Relaxed structures from a DFT study of N on O's site in HfO2 (Pca21)

They can include metastable forms and reference structures, such as a clean host or a free molecule. Learned potentials proposed many of the starting structures, and made any amorphous part.

A periodic cell (Hf48NO95, charge +6, net moment 1 μB), relaxed in HSE06:
144
Lattice="-5.2461 -10.0602 5.0588 -5.2461 5.0301 -10.1176 5.2461 -5.0301 -10.1176" pbc="T T T"
Hf -0.173 -1.142 -17.733
O -1.553 0.081 -16.452
O -1.379 -4.848 -16.411
O -0.647 -2.24 -15.927
Hf -2.373 -6.267 -15.155
Hf 0.225 -3.938 -15.165
Hf -2.229 -1.396 -15.16
O -3.79 -5.006 -13.878
O -1.135 -4.902 -13.864
O -1.331 0.126 -13.891
O -4.504 -7.795 -13.432
O 0.716 -2.887 -13.373
O -1.879 -2.272 -13.39
O -1.884 -7.199 -13.319
Hf -2.818 -8.86 -12.608
Hf -5.403 -6.192 -12.624
Hf -0.117 -6.242 -12.574
Hf 2.453 -3.849 -12.625
Hf -0.152 -1.204 -12.639
Hf -2.595 -3.955 -12.54
Hf -2.552 1.463 -12.321
O -4.018 -0.027 -11.578
O -4.117 -10.218 -11.372
O -1.46 -9.874 -11.376
O -3.994 -5.222 -11.351
O 3.849 -4.855 -11.388
O -1.366 0.095 -11.351
O 1.22 -5.2 -11.267
O -1.39 -4.898 -11.313
O -3.621 -2.672 -11.221
O -6.103 -7.319 -10.993
O -0.822 -2.29 -10.923
O -3.414 -7.883 -10.832
O -0.745 -7.215 -10.786
O 1.899 -2.815 -10.847
O -6.085 -2.214 -10.658
O -3.38 2.255 -10.671
Hf -2.5 -1.196 -10.161
Hf -2.502 -11.25 -10.13
Hf -5.16 -8.901 -10.086
Hf 0.128 -8.89 -10.084
Hf -2.493 -6.258 -10.089
Hf 2.787 -6.171 -10.06
Hf -5.087 -3.906 -10.075
Hf 0.193 -3.797 -10.067
Hf -5.121 1.225 -10.074
O -3.912 -10.275 -8.862
O -1.285 -9.871 -8.863
O -6.492 -4.833 -8.874
O -1.228 -4.821 -8.856
O 4.035 -4.791 -8.854
O -3.871 -0.187 -8.938
O -1.236 0.211 -8.9
O -3.839 -5.206 -8.823
O -6.491 0.18 -8.829
O 1.413 -5.197 -8.597
O -7.084 -7.179 -8.454
O -4.531 -7.878 -8.351
O -4.504 -2.848 -8.366
O -1.919 -2.204 -8.438
O -1.933 -12.244 -8.324
O 0.686 -7.876 -8.271
O -1.898 -7.196 -8.267
O 3.348 -7.216 -8.335
O 0.752 -2.789 -8.349
O -4.566 2.177 -8.297
O -7.203 -2.158 -8.221
Hf -0.207 -11.288 -7.657
Hf -0.239 -6.165 -7.714
Hf -0.19 -1.117 -7.669
Hf -2.836 -8.914 -7.632
Hf 2.492 -8.903 -7.611
Hf -5.41 -6.163 -7.609
Hf -8.041 -3.882 -7.574
Hf 2.527 -3.687 -7.565
Hf -5.428 -1.178 -7.607
Hf -2.805 1.197 -7.632
Hf -2.782 -3.831 -7.548
O -1.346 -9.814 -6.357
O -4.004 -0.221 -6.357
O -1.405 0.238 -6.363
O 1.285 -10.425 -6.339
O -4.009 -10.235 -6.34
O -9.269 -5.227 -6.313
O -4.061 -5.244 -6.261
O -6.622 -4.864 -6.322
O -1.426 -4.936 -6.281
O -6.143 -7.387 -6.013
O -0.816 -2.122 -5.965
O -0.715 -12.209 -5.821
O 1.922 -7.982 -5.832
O -3.276 -7.857 -5.802
O 1.739 -2.969 -5.775
O -3.328 -2.863 -5.796
O -5.927 -2.171 -5.773
O -3.329 2.144 -5.801
O -0.514 -7.174 -5.655
O -8.527 -2.918 -5.742
O 0.963 -5.506 -5.558
Hf 0.269 -9.181 -5.189
Hf 0.182 -13.875 -5.066
Hf -2.441 -11.204 -5.096
Hf -5.045 -8.876 -5.062
Hf -2.473 -1.114 -5.116
Hf -7.686 -6.103 -4.982
Hf -5.062 -3.832 -5.032
N 0.238 -6.392 -4.91
Hf -2.578 -6.166 -4.948
Hf -0.111 -3.512 -4.81
O 0.829 -6.947 -3.899
O -3.822 -10.205 -3.828
O -1.124 -9.86 -3.818
O -9.096 -5.185 -3.769
O -6.431 -4.831 -3.775
O -1.229 0.146 -3.798
O -3.807 -5.17 -3.724
O -1.151 -4.916 -3.668
O -3.794 -0.227 -3.749
O -1.658 -2.379 -3.524
O -1.9 -12.159 -3.31
O -4.487 -7.803 -3.346
O -7.134 -7.186 -3.254
O -1.801 -7.275 -3.224
O 0.875 -2.9 -3.168
O -4.459 -2.828 -3.244
Hf -2.802 -8.894 -2.525
Hf -5.428 -6.198 -2.463
Hf -2.79 -3.812 -2.45
Hf -0.155 -1.134 -2.497
Hf -0.311 -6.23 -2.153
O -4.044 -10.279 -1.297
O -1.402 -9.884 -1.272
O -4.056 -5.185 -1.225
O -1.474 -4.891 -1.16
O -3.386 -7.896 -0.77
O -0.798 -2.203 -0.797
O -5.962 -7.183 -0.688
O -3.37 -2.801 -0.729
Hf -2.507 -11.257 -0.043
Hf -5.105 -8.91 -0.015
Hf -2.591 -6.251 0.115
O -3.862 -10.288 1.251
O -3.906 -5.196 1.302
O -4.521 -7.907 1.772

A periodic cell (Hf48NO95, charge +6, net moment 1 μB), relaxed in HSE06:
144
Lattice="-5.2461 -10.0602 5.0588 -5.2461 5.0301 -10.1176 5.2461 -5.0301 -10.1176" pbc="T T T"
Hf -0.175 -1.15 -17.717
O -1.379 -4.841 -16.452
O -1.57 0.108 -16.448
O -0.66 -2.231 -15.927
Hf -2.387 -6.255 -15.177
Hf 0.22 -3.938 -15.182
Hf -2.268 -1.381 -15.168
O -3.813 -4.963 -13.871
O -1.16 -4.89 -13.885
O -1.346 0.136 -13.889
O -4.511 -7.786 -13.429
O 0.725 -2.904 -13.393
O -1.867 -2.28 -13.416
O -1.9 -7.195 -13.344
Hf -0.153 -1.222 -12.671
Hf -2.826 -8.844 -12.591
Hf -5.39 -6.168 -12.636
Hf -0.154 -6.213 -12.577
Hf -2.586 -3.947 -12.552
Hf 2.459 -3.872 -12.625
Hf -2.505 1.481 -12.313
O -3.966 -0.048 -11.507
O -4.134 -10.207 -11.373
O -1.479 -9.889 -11.361
O 3.859 -4.865 -11.385
O -1.323 0.087 -11.355
O -3.976 -5.217 -11.326
O 1.214 -5.208 -11.265
O -1.397 -4.899 -11.312
O -3.712 -2.639 -11.308
O -6.081 -7.278 -10.992
O -0.862 -2.325 -10.984
O -3.416 -7.881 -10.821
O -0.776 -7.225 -10.81
O 1.898 -2.823 -10.85
O -3.369 2.255 -10.64
O -6.076 -2.226 -10.519
Hf -2.496 -1.164 -10.191
Hf -2.513 -11.268 -10.132
Hf -5.18 -8.883 -10.091
Hf -2.488 -6.255 -10.065
Hf 0.181 -3.792 -10.07
Hf -5.108 1.232 -10.12
Hf 0.065 -8.878 -10.03
Hf 2.792 -6.127 -10.04
Hf -5.058 -3.931 -10.019
O -3.927 -10.284 -8.881
O -1.307 -9.908 -8.85
O -6.468 -4.822 -8.854
O -3.88 -0.192 -8.927
O -6.514 0.198 -8.917
O -1.245 0.217 -8.91
O -3.81 -5.195 -8.767
O -1.196 -4.835 -8.849
O 4.039 -4.783 -8.847
O 1.415 -5.195 -8.575
O -1.911 -2.226 -8.554
O -7.076 -7.166 -8.473
O -4.536 -7.878 -8.353
O 0.774 -2.766 -8.38
O -1.932 -12.268 -8.335
O -1.884 -7.232 -8.284
O 3.344 -7.201 -8.333
O -4.492 -2.844 -8.341
O -4.574 2.181 -8.317
O 0.637 -7.903 -8.195
O -7.24 -2.122 -8.207
Hf -2.843 -8.936 -7.657
Hf -0.256 -6.16 -7.651
Hf -0.203 -1.115 -7.693
Hf -0.203 -11.297 -7.639
Hf 2.476 -8.894 -7.629
Hf -5.405 -6.161 -7.589
Hf 2.54 -3.674 -7.589
Hf -5.444 -1.17 -7.634
Hf -2.818 1.191 -7.638
Hf -8.037 -3.863 -7.549
Hf -2.732 -3.769 -7.507
O -4.002 -10.267 -6.357
O -1.347 -9.794 -6.353
O -4.004 -0.233 -6.359
O -1.403 0.197 -6.361
O 1.27 -10.404 -6.323
O -9.275 -5.248 -6.32
O -1.578 -5.055 -6.327
O -6.642 -4.86 -6.304
O -4.14 -5.291 -6.17
O -0.985 -2.294 -6.197
O -6.161 -7.407 -6.031
O 1.917 -7.973 -5.853
O -3.3 -7.899 -5.854
O -0.727 -12.214 -5.82
O 1.768 -2.862 -5.811
O -3.401 -2.848 -5.796
O -5.954 -2.173 -5.782
O -3.344 2.141 -5.826
O -8.554 -2.907 -5.742
O 0.969 -5.46 -5.616
O -0.561 -7.066 -5.487
Hf 0.26 -9.113 -5.197
Hf 0.182 -13.891 -5.083
Hf -2.437 -11.201 -5.102
Hf -5.041 -8.898 -5.093
Hf -2.47 -1.147 -5.122
Hf -2.663 -6.245 -4.967
Hf -7.683 -6.104 -4.967
Hf -5.061 -3.815 -4.995
N 0.191 -6.17 -4.766
Hf 0.024 -3.301 -4.837
O -0.572 -5.301 -4.047
O 0.952 -6.839 -3.887
O -3.83 -10.174 -3.839
O -1.133 -9.833 -3.824
O -9.084 -5.173 -3.765
O -3.805 -0.25 -3.759
O -1.257 0.11 -3.796
O -3.621 -5.067 -3.672
O -6.383 -4.86 -3.749
O -1.665 -2.573 -3.581
O -4.408 -7.697 -3.459
O -1.889 -12.137 -3.314
O -7.111 -7.2 -3.241
O -4.488 -2.805 -3.187
O -1.738 -7.255 -3.129
O 0.927 -2.997 -3.041
Hf -0.118 -1.197 -2.57
Hf -2.792 -8.873 -2.532
Hf -5.411 -6.206 -2.437
Hf -2.849 -3.694 -2.285
Hf -0.151 -6.407 -2.033
O -1.419 -4.958 -1.364
O -4.056 -10.264 -1.309
O -1.386 -9.838 -1.273
O -4.084 -5.144 -1.185
O -0.898 -2.279 -0.881
O -3.413 -7.868 -0.8
O -5.972 -7.211 -0.705
O -3.435 -2.783 -0.587
Hf -2.479 -11.194 -0.044
Hf -5.112 -8.931 0.003
Hf -2.599 -6.231 0.087
O -3.808 -10.23 1.258
O -3.918 -5.206 1.308
O -4.542 -7.912 1.777

A periodic cell (Hf48NO95, charge +7), relaxed in HSE06:
144
Lattice="-5.2461 -10.0602 5.0588 -5.2461 5.0301 -10.1176 5.2461 -5.0301 -10.1176" pbc="T T T"
Hf -0.172 -1.15 -17.715
O -1.385 -4.847 -16.444
O -1.571 0.089 -16.444
O -0.66 -2.243 -15.93
Hf -2.383 -6.262 -15.172
Hf 0.218 -3.938 -15.17
Hf -2.256 -1.4 -15.161
O -3.809 -4.977 -13.874
O -1.156 -4.894 -13.872
O -1.353 0.127 -13.884
O -4.506 -7.78 -13.427
O 0.718 -2.899 -13.374
O -1.869 -2.286 -13.398
O -1.889 -7.201 -13.336
Hf -0.161 -1.217 -12.652
Hf -2.823 -8.842 -12.584
Hf -5.396 -6.167 -12.635
Hf -0.151 -6.215 -12.566
Hf 2.448 -3.857 -12.606
Hf -2.592 -3.958 -12.546
Hf -2.532 1.47 -12.333
O -3.983 -0.028 -11.538
O -4.135 -10.207 -11.366
O -1.479 -9.886 -11.363
O 3.85 -4.875 -11.374
O -1.351 0.095 -11.351
O -3.981 -5.221 -11.329
O -1.4 -4.894 -11.298
O -3.713 -2.638 -11.286
O 1.206 -5.204 -11.248
O -6.103 -7.303 -11.008
O -0.863 -2.309 -10.936
O -3.424 -7.883 -10.814
O -0.783 -7.227 -10.799
O 1.888 -2.818 -10.837
O -3.423 2.302 -10.717
O -6.092 -2.24 -10.508
Hf -2.488 -1.17 -10.155
Hf -2.522 -11.262 -10.129
Hf -5.185 -8.891 -10.083
Hf -2.493 -6.263 -10.063
Hf 0.177 -3.792 -10.05
Hf -5.115 1.221 -10.112
Hf 0.065 -8.888 -10.038
Hf 2.773 -6.131 -10.02
Hf -5.077 -3.945 -10.023
O -3.934 -10.289 -8.868
O -6.496 -4.835 -8.856
O -3.889 -0.188 -8.935
O -6.52 0.191 -8.91
O -1.249 0.215 -8.906
O -1.316 -9.899 -8.847
O -3.838 -5.213 -8.78
O -1.217 -4.836 -8.829
O 4.04 -4.787 -8.841
O 1.41 -5.195 -8.564
O -7.07 -7.184 -8.479
O -1.913 -2.211 -8.459
O -1.927 -12.282 -8.344
O -4.54 -7.882 -8.347
O 3.347 -7.21 -8.336
O -4.5 -2.852 -8.349
O 0.76 -2.774 -8.348
O -4.568 2.192 -8.341
O 0.637 -7.894 -8.211
O -1.897 -7.202 -8.241
O -7.247 -2.13 -8.196
Hf -0.186 -1.098 -7.68
Hf -0.209 -11.296 -7.64
Hf -2.85 -8.932 -7.647
Hf 2.473 -8.902 -7.627
Hf -5.42 -6.171 -7.584
Hf -0.245 -6.165 -7.648
Hf -8.05 -3.872 -7.557
Hf 2.552 -3.675 -7.579
Hf -5.452 -1.179 -7.626
Hf -2.823 1.197 -7.629
Hf -2.772 -3.816 -7.533
O -1.35 -9.797 -6.351
O -4.014 -0.226 -6.358
O -1.419 0.243 -6.357
O 1.268 -10.407 -6.325
O -4.012 -10.256 -6.345
O -9.294 -5.228 -6.308
O -6.638 -4.866 -6.306
O -4.093 -5.278 -6.199
O -1.472 -4.908 -6.246
O -6.175 -7.409 -6.029
O -0.828 -2.11 -6.013
O 1.906 -7.964 -5.867
O -0.735 -12.215 -5.823
O -3.306 -7.889 -5.842
O 1.754 -2.913 -5.802
O -3.352 -2.843 -5.818
O -5.935 -2.175 -5.772
O -3.356 2.152 -5.826
O -8.545 -2.911 -5.743
O -0.578 -7.07 -5.507
O 0.977 -5.475 -5.55
Hf 0.263 -9.121 -5.192
Hf 0.184 -13.867 -5.06
Hf -2.441 -11.192 -5.096
Hf -5.052 -8.89 -5.086
Hf -2.487 -1.133 -5.123
Hf -2.655 -6.243 -4.951
Hf -7.677 -6.104 -4.962
Hf -5.033 -3.809 -4.992
Hf -0.01 -3.457 -4.907
N 0.183 -6.229 -4.737
O -0.567 -5.37 -4.002
O 0.915 -6.944 -3.881
O -3.838 -10.173 -3.828
O -1.136 -9.833 -3.82
O -9.074 -5.168 -3.759
O -6.359 -4.86 -3.757
O -1.224 0.049 -3.788
O -3.596 -5.049 -3.682
O -3.793 -0.231 -3.746
O -1.607 -2.583 -3.602
O -4.406 -7.687 -3.459
O -1.893 -12.138 -3.318
O -7.11 -7.205 -3.256
O 0.896 -2.925 -3.195
O -4.455 -2.783 -3.204
O -1.752 -7.261 -3.117
Hf -2.796 -8.876 -2.522
Hf -0.135 -1.169 -2.487
Hf -5.411 -6.206 -2.432
Hf -2.822 -3.68 -2.283
Hf -0.148 -6.431 -2.012
O -1.417 -4.967 -1.355
O -4.046 -10.258 -1.297
O -1.388 -9.852 -1.267
O -4.074 -5.138 -1.198
O -0.927 -2.298 -0.898
O -3.424 -7.869 -0.79
O -5.975 -7.197 -0.699
O -3.444 -2.777 -0.596
Hf -2.482 -11.216 -0.044
Hf -5.12 -8.922 0.006
Hf -2.606 -6.231 0.087
O -3.853 -10.293 1.254
O -3.928 -5.21 1.305
O -4.547 -7.929 1.784

A periodic cell (Hf48NO95, charge +4, net moment 1 μB), relaxed in HSE06:
144
Lattice="-5.2461 -10.0602 5.0588 -5.2461 5.0301 -10.1176 5.2461 -5.0301 -10.1176" pbc="T T T"
Hf -0.18 -1.192 -17.726
O -1.45 -4.855 -16.42
O -1.417 0.192 -16.448
O -0.726 -2.177 -15.906
Hf -2.419 -6.255 -15.156
Hf 0.147 -3.872 -15.169
Hf -2.428 -1.151 -15.154
O -1.196 -4.85 -13.884
O -3.849 -0.208 -13.903
O -1.227 0.198 -13.912
O -3.739 -5.243 -13.812
O -4.514 -7.921 -13.394
O -1.902 -7.237 -13.371
O 0.719 -2.867 -13.371
O -1.892 -2.163 -13.361
O -4.496 -2.873 -13.24
Hf 2.455 -3.896 -12.682
Hf -0.158 -1.184 -12.65
Hf -2.785 -8.931 -12.638
Hf -5.301 -6.279 -12.558
Hf -0.162 -6.215 -12.633
Hf -2.778 1.188 -12.639
Hf -2.694 -3.833 -12.549
O -4.045 -10.262 -11.441
O 1.242 -5.241 -11.388
O 3.871 -4.804 -11.386
O -4.005 -0.186 -11.364
O -1.37 0.188 -11.376
O -1.426 -9.886 -11.301
O -3.992 -5.207 -11.329
O -1.368 -4.849 -11.349
O 1.902 -2.9 -10.884
O -3.351 -7.909 -10.822
O -5.962 -7.195 -10.805
O -0.716 -7.208 -10.818
O -3.286 -2.865 -10.773
O -5.962 -2.167 -10.824
O -0.676 -2.156 -10.849
O -3.303 2.165 -10.827
Hf -5.132 -8.929 -10.19
Hf -2.457 -11.319 -10.121
Hf 0.148 -8.883 -10.056
Hf -2.464 -6.208 -10.113
Hf 2.812 -6.184 -10.116
Hf 0.168 -3.871 -10.146
Hf -5.057 -3.834 -10.106
Hf -2.441 -1.163 -10.096
Hf -5.065 1.182 -10.099
O -3.91 -10.315 -8.96
O 1.374 -5.212 -8.859
O -6.476 -4.828 -8.913
O 4.008 -4.815 -8.857
O -3.847 -5.226 -8.812
O -1.22 -4.806 -8.846
O -3.834 -0.194 -8.846
O -6.473 0.205 -8.839
O -1.189 0.181 -8.848
O -1.234 -9.888 -8.674
O -4.586 -7.882 -8.368
O 0.806 -2.777 -8.413
O -1.884 -12.269 -8.333
O 0.69 -7.882 -8.276
O -7.173 -7.17 -8.299
O -1.921 -7.184 -8.343
O 3.3 -7.185 -8.297
O -4.535 -2.868 -8.284
O -7.169 -2.176 -8.306
O -1.898 -2.176 -8.291
O -4.543 2.163 -8.308
Hf -2.933 -8.881 -7.882
Hf -0.162 -6.158 -7.679
Hf -0.095 -11.36 -7.606
Hf 2.436 -8.875 -7.567
Hf -5.436 -6.175 -7.603
Hf -8.021 -3.892 -7.605
Hf -2.801 -3.853 -7.57
Hf 2.444 -3.883 -7.576
Hf -5.428 -1.169 -7.588
Hf -0.175 -1.195 -7.562
Hf -2.809 1.165 -7.576
O -3.91 -10.156 -6.388
O 1.136 -10.226 -6.282
O 1.193 -5.251 -6.33
O -9.259 -5.213 -6.337
O -4.027 -5.245 -6.265
O -6.641 -4.852 -6.327
O -1.371 -4.926 -6.299
O -4.052 -0.207 -6.32
O -1.421 0.164 -6.326
N -1.891 -8.444 -6.034
O -0.911 -7.494 -5.856
O -0.786 -12.09 -5.786
O -3.107 -7.841 -5.753
O -5.852 -7.228 -5.788
O 1.912 -2.868 -5.794
O -8.636 -2.818 -5.844
O -5.957 -2.181 -5.776
O -0.708 -2.201 -5.791
O -3.347 2.143 -5.787
O 1.874 -7.856 -5.732
O -3.313 -2.909 -5.745
Hf 0.181 -13.918 -5.079
O -1.588 -9.431 -5.111
Hf -2.47 -1.191 -5.051
Hf -5.112 -8.942 -5.031
Hf -7.68 -6.222 -5.048
Hf -5.093 -3.839 -5.028
Hf 0.199 -3.846 -5.036
Hf -2.568 -11.424 -4.894
Hf -2.5 -5.963 -4.907
Hf 0.435 -8.946 -4.818
O -3.801 -10.182 -3.764
O -9.092 -5.221 -3.846
O -6.46 -4.853 -3.764
O -1.219 -4.807 -3.763
O -3.842 -0.203 -3.806
O -1.218 0.163 -3.801
O -3.85 -5.15 -3.706
O -4.523 -7.815 -3.315
O -1.856 -7.215 -3.294
O -1.876 -12.204 -3.173
O -7.162 -7.209 -3.241
O 0.715 -2.874 -3.24
O -4.534 -2.843 -3.236
O -1.918 -2.153 -3.222
Hf -5.434 -6.195 -2.478
Hf -0.16 -6.166 -2.464
Hf -0.152 -1.177 -2.522
Hf -2.858 -8.774 -2.445
Hf -2.808 -3.778 -2.429
O -1.391 -9.869 -1.419
O -4.039 -10.24 -1.262
O -4.048 -5.205 -1.209
O -1.397 -4.839 -1.246
O -3.365 -7.862 -0.719
O -5.961 -7.234 -0.725
O -3.353 -2.857 -0.654
O -0.712 -2.164 -0.712
Hf -2.452 -11.22 -0.035
Hf -5.112 -8.94 -0.001
Hf -2.452 -6.175 0.037
O -3.84 -10.266 1.246
O -3.845 -5.228 1.311
O -4.526 -7.937 1.778

A periodic cell (Hf48NO95, charge +5), relaxed in HSE06:
144
Lattice="-5.2461 -10.0602 5.0588 -5.2461 5.0301 -10.1176 5.2461 -5.0301 -10.1176" pbc="T T T"
Hf -0.124 -1.085 -17.839
O -1.35 0.078 -16.415
N -1.89 -3.195 -16.173
O -0.928 -2.454 -15.873
O -2.986 -2.752 -15.81
Hf -2.601 -6.406 -14.964
Hf 0.45 -3.943 -14.927
Hf -2.506 -0.797 -14.935
O -1.265 -4.831 -14.188
O -3.891 -5.163 -13.918
O -1.211 0.304 -13.851
O -3.87 -0.053 -13.771
O -4.425 -7.801 -13.494
O -4.465 -2.754 -13.528
O -1.856 -2.125 -13.437
O -1.892 -7.203 -13.276
O 0.768 -2.863 -13.25
Hf -2.803 -3.799 -12.662
Hf -2.8 -8.932 -12.626
Hf -5.438 -6.232 -12.628
Hf -0.138 -6.221 -12.604
Hf -0.154 -1.13 -12.573
Hf 2.547 -3.839 -12.542
Hf -2.809 1.308 -12.497
O -1.386 -4.827 -11.488
O -4.046 -10.274 -11.403
O -1.417 -9.874 -11.385
O -4.009 -5.224 -11.42
O -1.407 0.184 -11.358
O 1.242 -5.237 -11.342
O 3.87 -4.849 -11.341
O -4.056 -0.165 -11.311
O -3.317 -7.902 -10.852
O -5.953 -7.235 -10.857
O -0.688 -7.182 -10.85
O -3.349 -2.832 -10.925
O -5.957 -2.222 -10.869
O 1.958 -2.882 -10.771
O -0.7 -2.168 -10.829
O -3.363 2.189 -10.735
Hf 0.105 -8.921 -10.197
Hf -5.077 -3.918 -10.158
Hf -2.427 -11.219 -10.093
Hf -5.025 -8.859 -10.097
Hf -2.443 -6.189 -10.149
Hf 2.773 -6.22 -10.094
Hf 0.183 -3.844 -10.101
Hf -2.468 -1.167 -10.096
Hf -5.104 1.173 -10.049
O -1.221 -9.866 -8.853
O -3.827 -5.234 -8.887
O -6.45 -4.858 -8.882
O -1.224 -4.835 -8.895
O 4.021 -4.804 -8.854
O -3.852 -10.263 -8.849
O 1.4 -5.236 -8.801
O -3.845 -0.196 -8.805
O -1.234 0.211 -8.84
O -6.474 0.161 -8.676
O -4.504 -2.905 -8.383
O -7.124 -2.21 -8.355
O -1.887 -12.227 -8.296
O -4.515 -7.881 -8.31
O 0.682 -7.902 -8.344
O -1.902 -7.185 -8.326
O 3.323 -7.201 -8.272
O -7.173 -7.145 -8.263
O 0.714 -2.876 -8.274
O -1.919 -2.185 -8.322
O -4.579 2.179 -8.249
Hf 2.31 -8.962 -7.934
Hf -0.17 -11.26 -7.598
Hf -2.78 -8.865 -7.585
Hf -5.394 -6.188 -7.591
Hf -0.189 -6.18 -7.595
Hf -8.033 -3.892 -7.636
Hf -2.771 -3.894 -7.609
Hf 2.441 -3.857 -7.562
Hf -5.333 -1.324 -7.615
Hf -0.192 -1.168 -7.602
Hf -2.812 1.191 -7.574
O 1.39 -10.083 -6.385
O -4.006 -10.241 -6.307
O -1.383 -9.884 -6.324
O -9.244 -5.239 -6.335
O -4.015 -5.2 -6.338
O -1.397 -4.852 -6.319
O -6.61 -4.781 -6.331
O -4.135 -0.152 -6.29
O -1.463 0.171 -6.304
O 1.219 -5.261 -6.237
O -8.604 -2.888 -5.857
O -3.414 -2.795 -5.864
O -0.676 -12.2 -5.787
O -3.307 -7.888 -5.777
O -5.97 -7.198 -5.791
O -0.617 -7.236 -5.807
O -0.719 -2.18 -5.78
O -6.059 -2.002 -5.79
O 1.949 -2.937 -5.716
O -3.389 2.227 -5.749
Hf 0.17 -13.92 -5.106
Hf -7.662 -6.167 -5.067
Hf -5.067 -3.84 -5.07
Hf -2.466 -11.234 -5.04
Hf 0.057 -8.955 -5.026
Hf -5.076 -8.877 -5.044
Hf -2.442 -6.216 -5.041
Hf 0.136 -3.824 -5.011
Hf -2.414 -1.234 -5.039
O -3.855 -10.262 -3.793
O -1.237 -9.882 -3.79
O -9.118 -5.204 -3.818
O -3.845 -5.193 -3.846
O -1.214 -4.859 -3.755
O -6.484 -4.81 -3.797
O -1.212 0.182 -3.765
O -3.762 -0.213 -3.705
O -4.538 -7.885 -3.266
O -1.896 -7.227 -3.253
O -4.526 -2.848 -3.251
O -1.906 -2.207 -3.255
O -1.904 -12.248 -3.236
O -7.197 -7.175 -3.246
O 0.706 -2.812 -3.223
Hf -2.822 -8.904 -2.525
Hf -5.429 -6.225 -2.547
Hf -0.172 -6.204 -2.48
Hf -2.789 -3.892 -2.506
Hf -0.169 -1.17 -2.505
O -4.054 -10.279 -1.267
O -1.414 -9.9 -1.281
O -4.054 -5.227 -1.329
O -1.424 -4.866 -1.187
O -3.358 -7.926 -0.745
O -5.979 -7.217 -0.736
O -0.721 -2.169 -0.677
O -3.32 -2.922 -0.638
Hf -2.469 -11.244 0.009
Hf -5.106 -8.913 0.004
Hf -2.449 -6.316 -0.032
O -3.921 -5.322 1.136
O -3.846 -10.254 1.244
O -4.533 -7.902 1.798
